crystal  space group  case  functional  theoretical gap between filled and empty levels [eV]
Al3As2Sb  P3m1  Se substituting for Sb (site 1 of 2), 25% Se  PBE+D3  0.000
Al2GaIn2Sb5  No. 8  substitutional Ge on the Al site (site 1 of 2), 1 out of 6  PBE  0.000
SnSi13  Cm  neutral Sn-on-Si antisite (site 4 of 13), 42-atom cell  LDA  0.000
SnSi6C7  R3m  B substituting for C (site 2 of 7), 14.3% B  GFN1-xTB (tight binding)  0.000
Fe2CdO4  No. 141  substitutional Al on the Fe site, 1 out of 8  PBEsol  0.000
ordered GaTe0.5Se0.5  No. 160  neutral Se vacancy defect, 28-site supercell  PBE+D3(BJ)  0.138
ordered Hf0.5Zr0.5Se2  No. 164  substitutional Sb on the Se site (next to 3 Hf), 1 out of 16  LDA  0.000
GeSSe  P3m1  I substituting for S, 1 in 9  optB88-vdW  0.000